According to r²SCAN, Ba₃Rh₂HfO₉ (P3̄m1, no. 164) has a Ba root mean square displacement (1D RMSD) at 0 K of 0.034 angstrom, a Rh root mean square displacement (1D RMSD) at 0 K of 0.028 angstrom, a Hf root mean square displacement (1D RMSD) at 0 K of 0.027 angstrom and an O root mean square displacement (1D RMSD) at 0 K of 0.061 angstrom.
According to r²SCAN, ZnTiTeO₆ (P3̄1c, no. 163) (remark: without LO-TO splitting) has a highest phonon wavenumber at q = 0 (without LO–TO splitting) of 722 cm^-1.
At the r2SCAN and r2SCAN+rVV10 level, InAl₂As₃ (Cc, no. 9) (remark: signs depend on the cell's orientation) shows a r33 of -2.00 pm/V, a r21 of -1.42 pm/V, a r62 of -1.36 pm/V, a r11 of 1.28 pm/V, a r23 of 0.97 pm/V and a r42 of 0.96 pm/V.
According to r²SCAN, Zn₂InSbO₆ (R3, no. 146) has a spontaneous polarisation of 55.8 μC/cm², a ferroelectric switching barrier (upper bound) of 19.1 meV/atom, an upper limit on the depth of the polar energy well of 19.1 meV/atom, an upper bound on the ideal switching field of 7.6 MV/cm and an excess energy of the non-polar reference phase over the polar crystal of 19.1 meV/atom.
At the r²SCAN level, LaGeBO₅ (P3₁, no. 144) shows a thermal pressure coefficient along the a axis at 300 K of 1.4 MPa/K, a ∂P_b/∂T at constant strain at 300 K of 1.4 MPa/K and a thermal pressure coefficient along the c axis at 300 K of 2.9 MPa/K.
At the r²SCAN level, BaSrCaMoO₆ (F4̄3m, no. 216) (remark: has imaginary modes; without LO-TO splitting) shows a highest phonon wavenumber at q = 0 (without LO–TO splitting) of 833 cm^-1.
According to r²SCAN, Ba₂Ta₆O₁₅(SeO₃)₂ (C2/m, no. 12) has a maximum polar LO phonon wavenumber of 1013 cm^-1.
According to HSE06 + SOC, n-type carriers in Cu₂HfS₃ (P2₁/m, no. 11) has a peak relaxation-time-normalized power factor at 300 K of 14 ×10¹⁰ W/(m K² s), a peak relaxation-time-normalized power factor at 600 K of 23 ×10¹⁰ W/(m K² s) and a peak relaxation-time-normalized power factor at 900 K of 29 ×10¹⁰ W/(m K² s).